1. ScHf2Zn9 (C2/m): r2SCAN mean density of states in a window of roughly ±0.4 eV centred on EF 0.580 states/eV per atom
2. Ta2PbBaO6 (#65), N-on-O substitution (NO) (6-fold site), 1 in 18: PBEsol mean density of states in a window of roughly ±0.4 eV centred on EF 0.292 states/eV per atom
3. InAsS3, Ti-on-As substitution (TiAs) in a sheet, 1 in 4: PBEsol+SOC net spin magnetisation per cell 1 Bohr magnetons, maximum local spin moment 0.627 Bohr magnetons, maximum absolute site-resolved orbital moment m_orb 0.016 Bohr magnetons
4. Sn3Si5C6Ge2 (R3m): r²SCAN+rVV10 a 3.275 Å, lattice parameter c 77.27 Å